{"formula": "a-Y2Si2O7", "case": "reaction Y-O + NH3 → Y-NH2 + H-O of one molecule with one Y-O bond, at one 2.37 Å bond picked as typical, with the attacked Y bonded to 7 O, and the leaving O to 1 Si and 2 Y at angles of 87° and 129° to the bond, before the molecule comes", "xc": "r²SCAN+rVV10", "remark": "a learned potential made the glass", "net atomic charge on the attacked Y (Bader) [e]": 2.28, "net atomic charge of the leaving O from Bader analysis [e]": -1.56}
{"formula": "cuprite (Cu2O)", "case": "vacancy-H pair (V_O–H_i), charge +1, atom: Cu with 1 H at 1.62 Å and 1 O at 1.90 Å, 1.6 Å from the defect", "xc": "DFT (r2SCAN)", "remark": "the H fills the vacancy", "ground-state q_Bader(Cu) [e]": 0.42, "defect-induced change in the Bader charge on copper [e]": -0.13}
{"formula": "amorphous In-Ga-Zn-O (In:Ga:Zn = 1:2:1)", "case": "O atom (bonded to 3 Ga at 1.84 to 1.98 Å), no defects, quench #8", "xc": "DFT (r2SCAN)", "remark": "such values missed their lab check; a learned potential made the glass", "oxygen-17 quadrupolar coupling C_Q [MHz]": 4.76, "quadrupolar asymmetry parameter η_Q": 0.19}
{"formula": "cubic Co (132)", "sg": "Fm-3m", "case": "unreconstructed (111) vicinal", "xc": "RPBE on rescaled PBEsol geometries", "remark": "not checked against measurements", "electron work function [eV]": 4.18, "experiment": "Co (fcc, Fm-3m): work function 5 eV"}
{"formula": "gaseous GaCp", "case": "name: (cyclopentadienyl)gallium", "xc": "binary-encounter-Bethe (BEB) theory on G0W0 levels//ωB97X-D3(BJ)", "remark": "not checked against measurements", "incident electron energy at maximum ionization cross section [eV]": 70}
{"formula": "alpha-quartz SiO2", "case": "S-H pair (S_O–H_i), charge 0, spin 1/2, about C1 symmetry, nucleus: Si with 3 O at 1.60 to 1.61 Å and 1 S at 2.09 Å, 2.64 Å from the atom with the most spin", "xc": "PBEsol on HSE06 geometries", "remark": "this charge is never the stable one", "atomic spin population (Voronoi partitioning) [electrons]": 0.004}
{"formula": "Hf(NMe2)4 adsorbed on fluorinated monoclinic ZrO2(001), with 7.5 bridging F per nm²", "case": "undissociated, 0.93 molecules/nm²", "xc": "r²SCAN+rVV10", "energy cost of deforming the surface to its adsorbed geometry [eV]": 1.26, "E(adsorbate in adsorbed geometry) − E(relaxed free adsorbate) [eV]": 2.54, "interaction energy of adsorbate and substrate frozen in their adsorbed geometries [eV]": -7.09, "dispersion component of the adsorption energy from the nonlocal correlation functional [eV]": -1.12}
{"formula": "single CH4 molecule on freestanding single-layer 1H-MoS2 with a one-ring pore removing three Mo and three S columns", "case": "physisorbed", "xc": "r²SCAN+rVV10", "remark": "the well may be in a higher spin state; the molecule can also react with the sheet", "calculated occupied–unoccupied gap at the Brillouin-zone centre (72-atom periodic sheet) [eV]": 0.43}
{"formula": "(001)-oriented polar orthorhombic Hf0.5Zr0.5O2 (space group Pca2_1) between short-circuited oxygen-terminated RuO2(100) electrodes", "case": "8 cation planes thick, ordered alloy, rutile RuO2 strained to fit the film, abrupt single-domain model, polarization counted from cubic fluorite, with 1/2 O added for each outermost cation at its top interface, at the bottom electrode", "xc": "RPBE on r²SCAN+rVV10 geometries", "remark": "the same calculation in r2SCAN+rVV10 missed its lab check; sensitive to spin; includes any change in the interface's bonding", "Δφ_Bn on switching P from pointing toward the electrode to pointing away from it [eV]": 1.27}
{"formula": "a-InGaO (In:Ga = 2:1)", "case": "Ga atom (bonded to 5 O at 1.88 to 1.96 Å), no defects, quench #5", "xc": "DFT (r2SCAN)", "remark": "such values missed their lab check; a learned potential made the glass", "⁷¹Ga QCC (C_Q) [MHz]": 23.7, "quadrupolar asymmetry parameter η_Q": 0.32}
{"formula": "reaction SiH3N(CH3)2* → N(CH3)2* + SiH3* on Co/Si-terminated CoSi(100) precovered with 3.4 N(CH3)2 per nm²", "case": "1.17 nm² surface supercell", "xc": "harmonic transition-state theory on optB88-vdW//rev-vdW-DF2", "remark": "the same calculation in rev-vdW-DF2 missed its lab check on clean surfaces' barriers; the layer rearranges into a higher form than its reference, and a lower one may exist; it may split as it lands; the barrier may be too high, as the path starts above the reactants' lowest state; may be too fast, as any rise to the separated fragments isn't counted", "base-10 logarithm of the forward reaction rate constant in s⁻¹ at 200 °C": -3.2, "base-10 logarithm of the forward reaction rate constant in s⁻¹ at 300 °C": -0.4, "base-10 logarithm of the forward reaction rate constant in s⁻¹ at 400 °C": 1.5}
{"formula": "a shorted capacitor of polar (Pca21) ZrO2 (111) between Ru(0001) electrodes", "case": "6 cation planes thick, hcp Ru strained to fit the film, abrupt single-domain model, polarization counted from cubic fluorite, with 1/2 N added for each outermost cation at its top interface, polarized toward the top interface, at the interface that the polarization points toward", "xc": "r²SCAN+rVV10", "remark": "not checked against measurements", "maximum O–cation rumpling at the film's termination (positive for O outward) [Å]": 0.97}
{"formula": "amorphous Ga2O3", "case": "O atom (bonded to 3 Ga; 2.68 Å from the defect) at interstitial H (charge -1; as H on metal; nearest metals Ga at 1.7 Å, Ga at 1.9 Å, Ga at 2.8 Å, Ga at 3.2 Å and Ga at 3.3 Å)", "xc": "DFT (r2SCAN)", "remark": "such values missed their lab check; a learned potential made the glass; usually not the lowest form at this charge", "oxygen-17 quadrupolar coupling C_Q [MHz]": 4.70, "quadrupolar asymmetry parameter η_Q": 0.79}
{"formula": "additional C atom in a-Ru37Ta37N26", "case": "in one cell, at the highest saddle of the easiest endless path, with nearby atoms Ru 1.85, Ru 1.87, Ta 2.30, Ta 2.50, Ta 2.51 Å away, without zero-point energy", "xc": "PBEsol on rescaled r²SCAN geometries", "remark": "not checked against measurements; a cell of the glass isn't fully settled; the settled glass's own saddles weren't calculated, which makes the barrier unsure; for H in metallic glasses such barriers are mostly above the measured ones; a learned potential made the glass", "permeation activation energy E_perm per atom, with bulk diamond as carbon reference [eV]": 1.47, "activation energy for diffusion [eV]": 2.15}
{"formula": "CO2 adsorption complex on clean Al(111)", "case": "coverage 0.91 per nm², reacted: split into O (on Al) and CO (on Al), 1 C-O bond opened", "xc": "vdW-DF2", "remark": "the same calculation in r2SCAN+rVV10 missed its lab check; other products may be lower", "reactive chemisorption energy, gas-phase reference (negative = exothermic) [eV]": -2.09}
{"formula": "Hf–O bond cleavage in HfF3-OHf(OH)3 (a cluster model of HfO2) by F⁻ in aqueous solution", "case": "3 added explicit waters, c(etchant) = 1 mol/L, via initial addition of the new group to the metal", "xc": "PBE0-D3(BJ)/SMD//B3LYP-D4", "remark": "this method missed its lab check; the change with temperature is unreliable; the metal has fewer neighbors than in many solids, so may react far more easily than its film; the metal may hold too few waters; ωB97M-V's barriers on metals are below measured ones; forms with a further bridge, which can be much lower, were left out", "log10 k (Eyring, per bond, k in s⁻¹, 80 °C, 1 M etchant)": 3.1}
{"formula": "reaction Ru(acac)3* → Ru(acac)2* + acac* on Ru(0001) precovered with 5.7 NH per nm²", "case": "1.59 nm² cell, acac: acetylacetonate", "xc": "optB88-vdW//rev-vdW-DF2", "remark": "the same calculation in rev-vdW-DF2 missed its lab check on clean surfaces' barriers; the barrier may be far too high, as the path may not begin at the reactant's lowest pose; DFT didn't follow the whole path; the clean surface's value is doubtful", "transition-state energy relative to that on the clean surface, both referenced to the gas phase [eV]": 1.51}
{"formula": "α-Al2O3", "sg": "R-3c", "case": "C on O's site next to Zn on Al's site, charge +2, spin 1/2, about C1 symmetry, nucleus: Zn with 3 O at 1.85 to 2.13 Å and 1 C at 2.11 Å, part of the defect, 2.11 Å from the atom with the most spin", "xc": "PBEsol on HSE06 geometries", "remark": "the isotropic part lacks core polarization", "isotropic hyperfine coupling constant of ⁶⁷Zn [MHz]": 53.3, "axial hyperfine parameter b(⁶⁷Zn) (where A∥ = a + 2b) [MHz]": 5.15}
{"formula": "RhCl3 on the Si-terminated RhSi(011) surface (MnP type, axes b < a < c) with a precoverage of 8.2 I per nm²", "case": "1.58 nm² surface supercell", "xc": "RPBE//rev-vdW-DF2", "remark": "the same calculation in rev-vdW-DF2 missed its lab check on clean surfaces; the layer rearranges into a higher form than its reference, and a lower one may exist", "adsorption energy, with more negative values meaning stronger binding [eV]": -0.18}
{"formula": "interstitial Ni in OH-containing a-SiO2 at one OH group per six Si", "case": "defect charge +1, E_F at mid-gap, mean over cells (lowest-energy site in each)", "xc": "DFT (r2SCAN)", "remark": "not checked against measurements; the glass is a bond-switching model", "solution energy with respect to elemental bulk Ni [eV]": 2.02, "solution energy relative to a free Ni atom [eV]": -2.57}
{"formula": "HfC", "sg": "Fm-3m", "case": "W migration by the vacancy mechanism, on Hf's site, paired with a vacancy of Hf", "xc": "RPBE on r²SCAN geometries", "remark": "not checked against measurements", "E_b(solute–vacancy), with E_b > 0 for attraction [eV]": 0.69}
{"formula": "an extra O atom in amorphous Zr41Si11N48", "case": "in one cell, at the highest saddle of the easiest endless path, with nearby atoms Zr 2.04, Zr 2.06, Si 2.36 Å away", "xc": "DFT (r2SCAN)", "remark": "a learned potential made the glass", "magnitude of the imaginary mode of O in a rigid host, lowest of three modes [1/cm]": 153, "ν_2 of O (fixed host, ν_1 ≤ ν_2 ≤ ν_3) [1/cm]": 433, "highest of the three O vibrational frequencies with host atoms fixed [1/cm]": 503}
{"formula": "amorphous Ta2O5 surface bearing 4.7 OH per square nanometre", "case": "etch step *Ta + *OH + HCl(g) → *Ta-Cl + H2O(g) (HCl turning OH into H2O), surface unit cell of 1.27 nm²", "xc": "HSE06-D3(BJ)//r²SCAN+rVV10", "remark": "not checked against measurements; a better way to the gas may need less; one patch of a glass that a learned potential made; the surface is metastable, as it has a lower form", "desorption energy of the gaseous reaction product [eV]": 1.24}
{"formula": "Cu substituting for Ni at the (111) twin boundary in MnP-type NiSi", "case": "0.88 solute atoms per nm²", "xc": "DFT (r2SCAN)", "nearest-neighbour Cu–Si spacing (minimum) [Å]": 2.37, "nearest-neighbour Cu–Ni spacing (minimum) [Å]": 2.58, "GB expansion along the plane normal, referenced to the clean GB [Å]": 0.01}
{"formula": "amorphous Ga-Zn oxide (Ga:Zn = 2:1)", "case": "Ga atom (neighbours O at 1.83, 1.85 and 1.85 Å; nearest metal Ga at 2.81 Å; 3.41 Å from the defect) with the most spin in its sphere at an O vacancy holding one H (charge 0; as H on metal; the missing O was bonded to 2 Ga and 1 Zn; nearest metals Ga at 1.6 Å, Zn at 1.8 Å, Ga at 3.0 Å, Zn at 3.3 Å and Ga at 3.4 Å)", "xc": "LAK on r²SCAN geometries", "remark": "not checked against measurements; a learned potential made the glass; the isotropic part lacks core polarization; this form is never the stable one in HSE06", "isotropic component of the ⁶⁹Ga hyperfine coupling tensor [MHz]": 1454, "principal value of A(⁶⁹Ga) with the smallest magnitude [MHz]": 1385, "⁶⁹Ga hyperfine coupling A_yy (intermediate-magnitude principal value) [MHz]": 1389, "⁶⁹Ga hyperfine principal value (largest in magnitude) [MHz]": 1588}
{"formula": "diamond cubic Si", "case": "Zn-Co pair (Zn_Si–Co_i), energetically preferred configuration in each charge state", "xc": "hybrid DFT (HSE06)", "remark": "the spin is unsure", "relaxation volume of the defect with charge 0 [Å^3]": 5.7, "minimum dE_f/dε over defect orientations for biaxial tensile strain in the (001) plane, charge state 0 [meV/%]": -71, "max. slope of formation energy vs. (001) biaxial tensile strain across orientational variants of the defect, charge 0 [meV/%]": -30, "dE_f/dε for uniaxial stress ∥ [110] (ε > 0 in tension, q = 0, min. over orientations) [meV/%]": -48, "strain derivative of the defect formation energy for uniaxial stress along [110] (tensile strain positive), charge state 0, maximum over defect orientations [meV/%]": 20}
{"formula": "a-InZnO (In:Zn = 1:1)", "case": "O atom (neighbours In at 2.04 Å (which has 5 O), In at 2.12 Å (5 O), In at 2.27 Å (6 O); 3.03 Å from the defect) at an O vacancy (charge +2; the missing O was bonded to 4 In; nearest metals In at 2.6 Å, In at 2.7 Å, In at 2.7 Å, In at 2.8 Å and Zn at 3.4 Å), broadened by 1 eV, energy scale aligned to the experimental peak of ZnO", "xc": "r²SCAN with half a core hole", "remark": "not checked against measurements; a learned potential made the glass; includes a lasting rearrangement of the glass", "O K-edge absorption cross section at the 1st of 3 peaks [Mb]": 1.08, "maximum cross-section σ_max of O K-edge absorption peak 2 of 3 [Mb]": 0.75, "O K-edge absorption cross section at the 3rd of 3 peaks [Mb]": 0.79}
{"formula": "near-interface H interstitial at Al2O3 on In0.5Ga0.5As(110)", "case": "0.3 Å into the amorphous Al2O3 from interface 2, the lower (110) face of In0.5Ga0.5As against Al2O3, bonded to 1 As at charge +1, bonded to 1 Al + 1 Ga at charge -1, Fermi level at the VBM of In0.5Ga0.5As, against H2 molecules", "xc": "hybrid DFT (HSE06)", "remark": "one site in one model; not checked against measurements", "E^f (q = +1) [eV]": -0.45}
{"formula": "the gas-phase protolysis TiCpCl3 + HCl → TiCl4 + CpH", "xc": "transition-state theory with Eckart tunneling on ωB97M-V//ωB97X-D3(BJ)", "remark": "this method missed its lab check on rates", "log10 of the bimolecular rate constant in cm³/(molecule·s) at 100 °C (high-pressure limit)": -35.9, "log10 of the bimolecular rate constant in cm³/(molecule·s) at 200 °C (high-pressure limit)": -31.3, "log10 of the bimolecular rate constant in cm³/(molecule·s) at 300 °C (high-pressure limit)": -28.3, "log10 of the bimolecular rate constant in cm³/(molecule·s) at 400 °C (high-pressure limit)": -26.1}
{"formula": "gaseous W(CO)4(PF3)", "case": "name: tetracarbonyl(trifluorophosphine)tungsten", "xc": "G0W0@ωB97X-D3(BJ)//ωB97X-D3(BJ)", "remark": "not checked against measurements", "binding energy of occupied level 7 counted down from the HOMO, degenerate levels counted once [eV]": 15.5, "binding energy of occupied level 8 counted down from the HOMO, degenerate levels counted once [eV]": 15.8, "binding energy of occupied level 9 counted down from the HOMO, degenerate levels counted once [eV]": 16.0, "binding energy of occupied level 10 counted down from the HOMO, degenerate levels counted once [eV]": 16.0, "binding energy of occupied level 11 counted down from the HOMO, degenerate levels counted once [eV]": 16.1, "binding energy of occupied level 12 counted down from the HOMO, degenerate levels counted once [eV]": 16.5}
{"formula": "hexagonal La2O3", "sg": "P-3m1", "case": "Cr on La's site, net spin 2 μB at charge +1 and 3 μB at charge 0", "xc": "r²SCAN + one-dimensional multiphonon theory with HSE06 coupling", "remark": "from an extrapolated curve; other routes probably dominate; such values missed their lab check badly, and real capture can be far faster", "σ_n (direct multiphonon, 300 K, q = +1) [cm²]": 1.1e-14}
{"formula": "α-GaN", "case": "Re at the Ga position (Re_Ga), charge +2, spin 1, about C3v symmetry, nucleus: Ga with 4 N at 1.92 to 2.02 Å, 3.25 Å from the atom with the most spin, mean of 6 alike", "xc": "DD-PBE0 on HSE06 geometries", "e²qQ/h for ⁶⁹Ga [MHz]": 28.3, "atomic spin population (Voronoi partitioning) [electrons]": 0.015}